Computed values

When Pb_Hf in baddeleyite-type HfO2 (in its lowest form at each charge) is calculated with HSE06 (remark: not checked against measurements), the (0/-2) charge transition level above the VBM at -1.5% hydrostatic volume change is 3.324 eV, the (0/-2) charge transition level above the VBM at +1.5% hydrostatic volume change is 3.078 eV, the (0/-2) charge transition level above the VBM at -2% biaxial strain in the (001) plane is 3.505 eV, the (0/-2) charge transition level above the VBM at +2% biaxial strain in the (001) plane is 2.923 eV, the (0/-2) charge transition level above the VBM at -1% strain under uniaxial stress along [100] is 3.273 eV and the (0/-2) charge transition level above the VBM at +1% strain under uniaxial stress along [100] is 3.121 eV.

When interstitial O in amorphous Ga-Zn oxide (Ga:Zn = 1:5) (charge -2, as an oxide ion, with O bonded to Zn at 1.99 Å, Zn at 2.05 Å, Zn at 2.10 Å, Zn at 2.27 Å, Zn at 2.49 Å) is calculated with r2SCAN (remark: a learned potential made the glass), the highest defect-mode frequency in the harmonic, fixed-host approximation is 437 cm^-1 and the net Bader charge of that oxygen atom is -1.31 e.

When a Zn atom (neighbours O at 1.94, 1.94, 1.99 and 2.05 Å; H at 2.13 Å; nearest metal Zn at 2.81 Å; 2.13 Å from the defect) at interstitial H (charge 0; as H on metal; nearest metals Zn at 1.8 Å, Zn at 2.1 Å, In at 2.6 Å, Zn at 2.8 Å and In at 3.1 Å) in amorphous phase of InGaZnO4 (3 K/ps quench) is calculated with HSE06 on r2SCAN geometries (remark: a learned potential made the glass; the structure isn't a minimum in HSE06; this form is never the stable one in HSE06), the s-projected atomic spin population (PAW sphere) is -0.006 electrons, the atomic p spin population (PAW sphere) is -0.004 electrons and the atomic d spin population ρd within the PAW radius is 0.014 electrons.

We ran harmonic transition-state theory on r2SCAN+rVV10//rev-vdW-DF2 on *BF3 → *BF2 + *F over Ru(0001) (remark: the same calculation in rev-vdW-DF2 missed its lab check on barriers) and found that its log10 of the forward rate constant in s⁻¹ at 200 °C is 5.8, its log10 of the forward rate constant in s⁻¹ at 300 °C is 6.7, its log10 of the forward rate constant in s⁻¹ at 400 °C is 7.4, its common logarithm of the rate constant of the back reaction in s⁻¹ per site, at 300 °C and unit coverages is 10.5 and its common logarithm of the reaction probability per molecule striking the surface from the gas at 300 °C is -5.3.

When bis(ethylcyclopentadienyl)ruthenium adsorbed on a full inhibitor layer of hexafluoroacetylacetone (enol) (bound by Hhfac + NH2* → C5HO2F6* + NH3; 1.7 per nm²), less one molecule per cell, on NH2/NH-terminated amorphous Si3N4 (4.3 NH2/nm², 4.3 NH/nm²) (1.16 nm² cell) is calculated with r2SCAN+rVV10 (remark: not checked against measurements; one patch of a glass that a learned potential made; the slab has a lower form), the molecular E_ads, negative for exothermic adsorption is -1.23 eV.

When O at the symmetric Σ11 (332)[1-10] tilt GB in face-centered cubic Cu (interstitial, 3.34 solute atoms per nm²) is calculated with r2SCAN + Landauer transport (remark: this method missed its lab check on pure metals' clean boundaries; may not be converged), the change in specific resistance relative to the clean grain boundary is 0.29 fΩ m², the ASR (area-specific resistance) is 0.473 fΩ m², the average electron reflection coefficient is 34.7 % and the conductance per area from the Landauer formula is 0.7333 ×10¹⁵ S/m².

We ran r2SCAN-D4//rev-vdW-DF2 on the sublimation Ga2(C7H17N2O)2(Me)4(s) → Ga2(C7H17N2O)2(Me)4(g) (C7H17N2O has SMILES CN(C)CC([O-])CN(C)C) (molecular crystal, space group P-1, 1 formula unit per primitive cell, hypothetical packing copied from the In analogue, an ordered model of a disordered crystal) (remark: the same calculation in rev-vdW-DF2 missed its lab check on differences between like compounds) and found that its E_sub (no ZPE or thermal corrections) is 129.1 kJ/mol, its enthalpy of sublimation at 298 K, estimated as the static sublimation energy minus 2RT is 124.2 kJ/mol and its static sublimation energy (D4 dispersion term only) is 91.8 kJ/mol.

When the reaction PH2(tBu) → PH(tBu)* + H* (PH2(tBu) = (tert-butyl)phosphine) on bare Si(100) slab with buckled Si–Si dimers in p(2×2) periodicity (1.18 nm² cell) is calculated with optB88-vdW//r2SCAN+rVV10 (remark: not checked against measurements), the ΔE, separated reactants → adsorbed products, annealed surface is -2.12 eV.